Simulation summary

With SevenNet-0 (machine-learned potential), we obtain for FePd7 (space group Fm-3m) (+2.25% biaxial strain in the (110) plane) an energy relative to the unstrained cell of 10.93 meV/atom and a mean in-plane stress, positive in tension of 5.022 GPa.

Calculations on VCd3 (space group Pm-3m) (on the lattice of NbCd3) with MS0 yield a magnetic moment of 0.5 μB per atom.

Calculations on Fe$_2$MgSr$_3$O$_9$ (space group P-3m1) (ε$_{biax}$ = -4.5% in the (0001) plane) with vdW-DF-C09 yield a largest spin moment on one atom of 2.107 μB.

Calculations on CoFe$_3$Hf$_4$ (space group Pmmm) with LDA (remark: doubtful) yield a formation energy of -0.4 eV per atom.

Calculations on Pt$_4$ScLa$_3$ (space group P4/mmm) with PBEsol yield a formation energy of -1.0 eV per atom.

Calculations on Pd$_2$AgY$_3$Si$_2$Ge (space group Amm2) (uniaxial [100] strain of +3%) with LAK yield a computed band gap of 0.0 eV.

With PET-MAD-S 1.6 (machine-learned potential), we obtain for PtSnHfS$_6$ (space group P-31c) (remark: doubtful: it includes the strain energy of another functional's geometry) an energy relative to the P312 order of -0.680 meV/atom.

Calculations on RuNiSmGe$_2$ (space group I-4m2) (at p = 3 GPa) with PET-OMat-S (machine-learned potential) yield a volume of 17 Å³ per atom.